First-principles data

We ran r2SCAN ΔSCF on r2SCAN+rVV10 geometries on a surface Ir atom (bonded to 9 Ir, and to O of the adsorbate; 0.1 Å above the adsorbate-free surface's top heavy atom; one of 3 alike) beside intact adsorbed RuO4 on bare Ir(111) surface (coverage 0.98 × 10¹⁴ cm⁻²) (remark: its lab check passed, but had no case like this; at best metastable, as a reacted form is lower) and found that its Ir 4f7/2 core-electron binding energy (CEBE) from EF on a scale anchored to one measured line is 60.99 eV, its Ir 4f7/2 binding energy shift relative to the substrate peak is 0.18 eV, its initial-state Ir 4f7/2 chemical shift referenced to the substrate signal is 0.18 eV and its final-state contribution to the Ir 4f7/2 core-level shift relative to the substrate peak is 0.00 eV.